r2SCAN+rVV10 predicts that an N atom (in C8H26HfN4; bonded to 2 C and Hf; one of 2 alike) of reacted Hf(NMe2)4 (turned into C8H26HfN4 (with H2 from the slab, on O)) on hydroxylated β-Ga2O3(010) (5.8 terminal OH/nm², 5.8 bridging OH/nm²) (coverage 0.73 per nm²) (remark: other products may be lower) has a nitrogen–carbon bond length of 1.45 angstrom, a nitrogen–hafnium bond length of 2.09 angstrom and a height relative to the topmost heavy atom of the surface before adsorption of 2.6 angstrom.
PBEsol at r2SCAN's lattice predicts that the complex formed by titanium at the silicon position and nitrogen at an interstitial site in 4H-carborundum (4H polytype, charge +2, Cs symmetry) has a d(N–C) at the defect of 1.275 angstrom.